First-principles data

Compound	Symmetry	Theory	Remark	ΔH_mix relative to Cs₂LiGaF₆ (P3̄m1) and Cs₂LiGaH₆ (P3̄m1) [meV per atom]
Cs₂F₂GaH₄Li	C2/m, monoclinic	HSE06+D3(BJ)	doubtful: it includes the strain energy of another functional's geometry	-7.876